crystal; system; method; remark; result
amorphous Ga-Zn oxide (Ga:Zn = 2:1); "Ga atom (bonded to 4 O; 3.86 Å from the defect) at interstitial H (charge -1; as a hydroxyl; nearest metals Zn at 2.3 Å, Ga at 2.4 Å, Ga at 2.5 Å, Zn at 2.6 Å and Ga at 3.3 Å)"; LAK on r²SCAN geometries; "such values missed their lab check; a learned potential made the glass; it may ionize in a larger cell; metals trap two of the electrons"; quadrupole coupling C_Q of ⁷¹Ga 27.1 MHz
amorphous In-Ga oxide (In:Ga = 1:5); "Ga atom (neighbours O at 1.80, 1.85 and 1.86 Å; H at 1.68 Å; nearest metal Ga at 3.08 Å; 1.68 Å from the defect) at an O vacancy holding two H (charge 0; as two H on metals; the missing O was bonded to 3 Ga; nearest metals Ga at 1.9 Å, Ga at 2.0 Å, Ga at 2.1 Å, Ga at 3.7 Å and Ga at 3.9 Å)"; r2SCAN; "such values missed their lab check; a learned potential made the glass; the sign means little, as η is near 1"; "quadrupole coupling C_Q of ⁷¹Ga 15.8 MHz; field-gradient asymmetry η 0.93"